Computed values

Compound & Space group & Theory & Remark & Result \\
\hline
orthorhombic Ba$_{2}$YMoO$_{6}$ & Immm, orthorhombic & r2SCAN+U & - & calculated density 6.20 g cm⁻³; energy relative to competing phases -29 meV per atom \\
rhombohedral KBiPtHfO$_{6}$ & R3, rhombohedral & r2SCAN+rVV10 & - & mean atomic volume 12.9 Å^3/atom \\
tetragonal MgCd$_{3}$Se$_{4}$ & I-42m, tetragonal & r2SCAN+rVV10 & - & shear modulus of elasticity 15 GPa; Young's modulus E 41 GPa \\
AgTiTe2 & P-3m1 & optB86b-vdW & - & mean atomic volume 24.2 Å^3/atom \\
tetragonal RbAgCdTe$_{2}$ & I-4m2, tetragonal & HSE06 & - & calculated bandgap energy 1.67 eV \\
MgBeSi3C4 & P3m1 & PBE & - & calculated density 3.07 g cm⁻³; energy relative to competing phases 106 meV per atom; cohesive energy 5.67 eV/atom \\
trigonal LaRuI & P-3m1, trigonal & r2SCAN+rVV10 & - & calculated density 6.47 g cm⁻³; energy relative to competing phases 102 meV per atom; cohesive energy 5.01 eV/atom; DOS(E$_{F}$) 0.56 per eV per atom \\
paraelectric SbSI & - & diffusion Monte Carlo on cohesion (with LDA's fixed nodes) & - & E$_{coh}$ (DMC) 2.61 eV/atom \\
ReScEuH6 & #216 & r2SCAN & - & net spin moment 0.78 μ_B/atom \\
orthorhombic KCuTe & Cmcm, orthorhombic & PBE & - & calculated minimum direct energy gap 1.99 eV \\
Na3Gd3Mg2S8 & C2/m & PBE & - & net spin moment 0.00 μ_B/atom \\
tetragonal PrSiB$_{3}$ & I4$_{1}$/amd, tetragonal & PBE & 4f moments left out & net spin moment 0.00 μ_B/atom \\